Calculated properties

At the RPBE level, NbW (Cmmm) (remark: doubtful: it includes the strain energy of another functional's geometry) shows an energy relative to the P21/m phase of 0.97 meV per atom. At the SevenNet-l3i5 (machine-learned potential) level, 2H-MoTe2 (remark: doubtful: it includes the strain energy of another functional's geometry) shows an energy relative to the P21/m phase of -22.36 meV per atom. At the GGA-PBEsol level, NaOH (R3m) shows an energy relative to the P21/m phase of 42.58 meV per atom. At the SevenNet-l3i5 (machine-learned potential) level, Zr2N2O (C2/m) shows an energy relative to the P21/m phase of -29.23 meV per atom.